Simulation summary

Calculations on CoRh₂Se₂ (space group Ibam) with r2SCAN yield a mean Bader basin volume (Co) of 10.3 Å³, a mean Bader basin volume (Rh) of 15.4 Å³ and a mean Bader basin volume (Se) of 17.0 Å³. Calculations on Gd3TaO7 (space group Cmcm) with r2SCAN yield a calculated band gap of 3.6 eV. With r2SCAN, we obtain for Sr₈Fe₃N₈ (space group C2/m) a mean Bader basin volume (Sr) of 19.0 Å³, a mean Bader basin volume (Fe) of 19.8 Å³ and a mean Bader basin volume (N) of 18.3 Å³. With r²SCAN+rVV10, we obtain for La₄CoPdI₂ (space group P2/m) a wavelength (dip in reflectance) of 610 nm and a reflectance (dip in reflectance) of 32 %. With r2SCAN, we obtain for LaZnSi₂ (space group I4₁/amd) a volume of 20 Å³/atom. With r2SCAN, we obtain for SrMg₄Ga₄ (space group P4₂/nmc) a formation energy of -0.2 eV/atom. With r²SCAN shifted to the HSE06 gap, we obtain for Ca₆Pb₂NF (space group Fm3̄m) a direct absorption at 589 nm of 31 per μm and an efficiency of an ideal solar cell 0.5 μm thick by direct absorption of 20.6 %. With r2SCAN, we obtain for Ba₂HfSnO₆ (space group Fm3̄m) a mean Bader basin volume (Ba) of 21.9 Å³, a mean Bader basin volume (Hf) of 9.7 Å³, a mean Bader basin volume (Sn) of 9.6 Å³ and a mean Bader basin volume (O) of 13.3 Å³.